First-principles data

amorphous phase of In-Ga-Zn-O with 4:1:1 cation stoichiometry, Zn atom (bonded to 5 O at 1.94 to 2.19 Å), melt-quench model no. 2, without defects
functional: r²SCAN with semicore states
remark: such values missed their lab check; a learned potential made the glass
quadrupole coupling C_Q of ⁶⁷Zn: 31.2 MHz

HF(a) → F(a) + H(a) on the Ru(0001) surface predosed with oxygen to a coverage of 9.8 atoms/nm², supercell area of 1.02 nm²
functional: harmonic transition-state theory on RPBE//rev-vdW-DF2
log10 of the forward rate constant in s⁻¹ (200 °C): 3.2
log10 of the forward rate constant in s⁻¹ (300 °C): 4.9
log10 of the forward rate constant in s⁻¹ (400 °C): 6.1
log10 of the backward rate constant in s⁻¹ (300 °C, per site at unit coverages): 6.9
log10 of the reaction probability per collision from the gas (300 °C, if the layer doesn't block it): -10.8

gaseous Ru(NH2)3, name: triamidoruthenium
functional: ωB97M-V//ωB97X-D3(BJ)
remark: not checked against measurements
vertical ionization energy: 8.01 eV
vertical electron affinity: 0.55 eV
adiabatic electron affinity: 0.65 eV
anion vertical detachment energy: 0.57 eV

molecule of O₂ occupying an interstice of the amorphous Ga₂O₃ network, site bordering a void, geometry at charge 0: spin-triplet O₂, both O atoms without metal bonds
functional: DD-PBE0
remark: a learned potential made the glass; not checked against measurements, and a related check on crystals missed; one site in one model
effective correlation energy U: -0.58 eV

the reaction Pt(CH3)2(cod)* → Pt(CH2)(CH3)(cod)* + H* on Si-terminated PtSi(011) (axes b < a < c), cod: 1,5-cyclooctadiene
functional: r²SCAN+rVV10//rev-vdW-DF2
remark: this method puts whole depositions too far uphill
reaction energy (each species adsorbed separately): -1.11 eV

GeBr⁺ + Cl + 2e⁻ channel in electron ionization of gaseous GeClBr
functional: CCSD(T)//ωB97X-D3(BJ)
remark: not checked against measurements
thermochemical threshold energy at 0 K: 11.27 eV

InGaZnO4 (P2/m), N on O's site next to W on In's site, Ga and Zn ordered in rows, charge +2, on the In site with 6 O at 2.17 to 2.23 Å and the O site with 1 Ga at 1.94 Å and 3 In at 2.21 to 2.23 Å, atom: N with 1 W at 1.80 Å, 1 Ga at 2.05 Å and 2 In at 2.41 to 2.42 Å, part of the defect
functional: PBEsol ΔSCF on r²SCAN geometries
remark: such values missed their lab check
core-level N 1s binding-energy shift (relative to N on O's site at charge -1): 1.92 eV

cubic Cd1 Te1 (F4̄3m, no. 216), tensile loading in the [100] direction, uniaxial stress state
functional: r2SCAN
true tensile stress (at 30% tensile strain): 10.7 GPa

H/Si(111) at 1 ML coverage (one H atop each surface Si), band of the antisymmetric deformation of CH3 bonded to C (mixed with the scissor of CH2 bonded to C and N; 7 modes per cell) at the reacting site after the step Si-H* + Hf(NEtMe)4 → Si-Hf(NEtMe)3* + HNEtMe, 1.2 nm² surface cell
functional: r²SCAN+rVV10
remark: the product may have lower forms
share of the named motion in the band: 65 %

elementary step cyclo[CH₂CH₂CH₂CHCH]* → cyclo[CH₂CH₂CHCHCH]* + H* on the Cu(111) surface
functional: harmonic transition-state theory on rev-vdW-DF2
remark: this method missed its lab check on barriers
log10 of the forward rate constant in s⁻¹ (200 °C): 2.2
log10 of the forward rate constant in s⁻¹ (300 °C): 4.1
log10 of the forward rate constant in s⁻¹ (400 °C): 5.4
log10 of the backward rate constant in s⁻¹ (300 °C, per site at unit coverages): 9.0
log10 of the reaction probability per collision from the gas (300 °C): -7.6

polar orthorhombic (Pca21) HfO2 with Ce on 6.25% of the cation sites, (111) film at -1% biaxial strain, one quasi-random Hf30Ce2O64 cell, uniform polarization reversal through the tetragonal structure
functional: r2SCAN
remark: the same calculation in r2SCAN+rVV10 missed its lab check; real films switch at far lower fields
intrinsic coercive field from the path's steepest slope (forward): 15.0 MV/cm
intrinsic coercive field from the path's steepest slope (backward): 15.3 MV/cm

H-covered Si(001)-2×1, with one Ge atom just under the site, reaction SiCl2(g) + H* → SiHCl2* (insertion in a surface bond) at a surface Si atom, 2.36 nm² supercell
functional: transition-state theory on r²SCAN+rVV10
remark: not checked against measurements
log10 of the rate constant of crossing the barrier in s⁻¹ (from the adsorbed state, 800 °C): 9.7
log10 of the rate constant of crossing the barrier in s⁻¹ (from the adsorbed state, 1000 °C): 10.1